O vacancy with added F near the amorphous SiO₂/amorphous InGaZnO₄ interface (model 2) (3.2 Å deep in a-InGaZnO₄, measured from interface 1) was studied in HISS (remark: one site in one model; shallow levels aren't counted; includes a wider rearrangement of the stack), where its charge state stable throughout the band gap of amorphous InGaZnO₄ equals 1 e.
Within HISS, a vacant O site with H and F introduced, near the interface of amorphous Al₂O₃ on amorphous InGaZnO₄ (1.5 Å deep in a-InGaZnO₄, measured from interface 1) (remark: one site in one model; shallow levels aren't counted) is found to have a charge state stable throughout the band gap of amorphous InGaZnO₄ of 2 e.
near-interface Sn_Ga plus H in an a-HfO₂/a-InGaZnO₄ stack (2.9 Å deep in a-InGaZnO₄, measured from interface 1) was studied in HSE06 (remark: one site in one model; shallow levels aren't counted), where its charge state stable throughout the band gap of amorphous InGaZnO₄ equals 2 e.